{"compound": "YKCs₂Br₆", "space_group": "Fm3̄m", "method": "B3PW91", "calculated band-gap energy [eV]": 5.91}